Simulation summary

[transition-state theory on optB88-vdW//r²SCAN+rVV10 (no better than guessing on published processes)] Cu(111) (clean) vs. a-HfO₂ (6.7 F per nm²), initial uptake of HfCl4 with no inhibitor, precursor pressure of 10 Pa (remark: r2SCAN+rVV10 missed its lab check on sticking probabilities; first steps on ideal surfaces, not a film's selectivity; one patch of a glass that a learned potential made; the limits are for a further step that takes 1 s or no time; the slab has a lower form; this approach missed its lab check on selectivity; uptake on fluorinated HfO2 may be too high): lower limit of log10 of the uptake rate on Cu(111) divided by that on fluorinated HfO₂ at 150 °C = -8.1, lower limit of log10 of the uptake rate on Cu(111) divided by that on fluorinated HfO₂ at 250 °C = -9.6, lower limit of log10 of the uptake rate on Cu(111) divided by that on fluorinated HfO₂ at 350 °C = -10.6, upper bound of lg(r(Cu(111))/r(F-terminated HfO₂)) at T = 150 °C = 0.0, upper bound of lg(r(Cu(111))/r(F-terminated HfO₂)) at T = 250 °C = 2.2, upper bound of lg(r(Cu(111))/r(F-terminated HfO₂)) at T = 350 °C = 4.7